Computed values

When Hf2ZrTiO8 (space group Cm, No. 8) (under 8 GPa) is calculated with DFT-r2SCAN, the volume is 13 Å³/atom.